Calculated properties

trigonal ordered CdS0.5Se0.5 (space group #156) by PBE+D3(BJ) → min. optical phonon freq. at Γ (imag. as negative) 33.00 cm⁻¹
NiZnInSb (space group P3m1) by PBE → volume 19.8 Å³ per atom